- Ag2HgGeS4 [I-42m], temperature: 900, bands: hse06, carriers: holes, doping: 19: AMSET without the carriers' screening of phonons (r2SCAN's bands fitted to HSE06's, with spin-orbit coupling) Seebeck coefficient with 10¹⁹ holes per cm³ at 900 K by AMSET 571 μV/K, peak power factor with holes at 900 K by AMSET 10.9 μW/(cm K²), peak power factor with holes at 900 K by AMSET along the best axis 11.2 μW/(cm K²), ratio of the best axis's peak power factor with holes at 900 K by AMSET to the worst axis's at that doping 1.1, peak figure of merit with holes at 900 K for an assumed lattice 0.70
- SnGeTe2 [Pmc21]: AMSET without the carriers' screening of phonons (r2SCAN's bands fitted to HSE06's, with spin-orbit coupling) Seebeck coefficient with 10¹⁹ holes per cm³ at 900 K by AMSET 415 μV/K, rate at which polar phonons scatter holes in the pure crystal at 900 K 139.6 per ps, share of polar phonons in the pure crystal's scattering of holes at 900 K 81 %, conductivity with 10¹⁹ holes per cm³ at 900 K by AMSET 23 S/cm